Computed values

* shorted FeCAP made of (001)-oriented Pca21 ZrO2 and W(110) electrodes, 8 cation planes thick, bcc W strained to fit the film, abrupt single-domain model, polarization counted from cubic fluorite, with 1/2 O removed for each outermost cation at its top interface, polarized toward the top interface: r²SCAN+rVV10 (remark: not checked against measurements) shift of the top interface's electron barrier from the stoichiometric interface's -0.59 eV
* short-circuited TiN(111)/Pca2_1-Hf0.5Zr0.5O2(001)/TiN(111) heterostructure with each electrode terminated by its Ti plane, 8 cation planes thick, ordered alloy, rock-salt TiN strained to fit the film, abrupt single-domain model, polarization counted from cubic fluorite, with 1 O removed for each outermost cation at its top interface, polarized toward the top interface: r²SCAN+rVV10 (remark: not checked against measurements; a band edge is near the Fermi level in r2SCAN+rVV10, so carriers may spill into the film; electrons in the film probably pin an interface's barrier; the reference film became distorted at an interface) shift of the top interface's electron barrier from the stoichiometric interface's -0.27 eV
* short-circuited TiN(111)/Pca2_1-ZrO2(001)/TiN(111) heterostructure with each electrode terminated by its Ti plane, 8 cation planes thick, rock-salt TiN strained to fit the film, abrupt single-domain model, polarization counted from cubic fluorite, with 1/2 O removed for each outermost cation at its top interface, polarized away from the top interface: RPBE on r²SCAN+rVV10 geometries (remark: not checked against measurements; a band edge is near the Fermi level in r2SCAN+rVV10, so carriers may spill into the film in the reference capacitor; electrons in the film probably pin an interface's barrier in the reference capacitor) shift of the top interface's electron barrier from the stoichiometric interface's -0.01 eV
* metal-ferroelectric-metal stack of (001)-oriented Pca2_1 Hf0.5Zr0.5O2 and Si-terminated CoSi2(001) at zero bias, 8 cation planes thick, ordered alloy, fluorite-type CoSi2 strained to fit the film, abrupt single-domain model, polarization counted from cubic fluorite, with 1/2 O added and 1/2 H added for each outermost cation at its top interface, polarized toward the top interface: LDA on r²SCAN+rVV10 geometries (remark: not checked against measurements; the electrode is strained by up to 5.1%; an electrode reconstructed; electrons in the film probably pin an interface's barrier) shift of the top interface's electron barrier from the stoichiometric interface's -0.87 eV
* shorted FeCAP made of (001)-oriented Pca21 Hf0.5Zr0.5O2 and Mo(110) electrodes, 8 cation planes thick, ordered alloy, bcc Mo strained to fit the film, abrupt single-domain model, polarization counted from cubic fluorite, with Sr in place of all the outermost cations and 1 O removed for each outermost cation at its top interface, polarized away from the top interface: TASK on r²SCAN+rVV10 geometries (remark: not checked against measurements) shift of the top interface's electron barrier from the stoichiometric interface's 0.65 eV
* a shorted capacitor of wurtzite Al0.67Sc0.33N (0001) between Mo(110) electrodes, 8 cation planes thick, ordered alloy with zigzag chains of the rarer cation, bcc Mo strained to fit the film, single domain, with 1/3 F added for each outermost cation at its top interface, polarized away from the top interface: r²SCAN+rVV10 (remark: not checked against measurements; an interface reacted) shift of the top interface's electron barrier from the stoichiometric interface's 0.03 eV
* a shorted capacitor of polar (Pca21) Hf0.5Zr0.5O2 (111) between Rh(111) electrodes, 6 cation planes thick, ordered alloy, fcc Rh strained to fit the film, abrupt single-domain model, polarization counted from cubic fluorite, with 1/2 O added and 1/2 H added for each outermost cation at its top interface, polarized toward the top interface: TASK on r²SCAN+rVV10 geometries (remark: not checked against measurements) shift of the top interface's electron barrier from the stoichiometric interface's 0.43 eV
* shorted FeCAP made of (001)-oriented Pca21 HfO2 and W(110) electrodes, 8 cation planes thick, bcc W strained to fit the film, abrupt single-domain model, polarization counted from cubic fluorite, with 1/2 O added and 1/2 H added for each outermost cation at its top interface, polarized away from the top interface: LDA on r²SCAN+rVV10 geometries (remark: not checked against measurements) shift of the top interface's electron barrier from the stoichiometric interface's 0.15 eV
* shorted FeCAP made of (111)-oriented Pca21 Hf0.5Zr0.5O2 and Ru(0001) electrodes, 6 cation planes thick, ordered alloy, hcp Ru strained to fit the film, abrupt single-domain model, polarization counted from cubic fluorite, with Zn in place of all the outermost cations and 1 O removed for each outermost cation at its top interface, polarized away from the top interface: LDA on r²SCAN+rVV10 geometries (remark: not checked against measurements) shift of the top interface's electron barrier from the stoichiometric interface's 1.04 eV
* shorted FeCAP made of (001)-oriented Pca21 HfO2 and Mo(110) electrodes, 8 cation planes thick, bcc Mo strained to fit the film, abrupt single-domain model, polarization counted from cubic fluorite, with 1/2 O added and 1/2 H added for each outermost cation at its top interface, polarized away from the top interface: r²SCAN+rVV10 (remark: not checked against measurements) shift of the top interface's electron barrier from the stoichiometric interface's 0.02 eV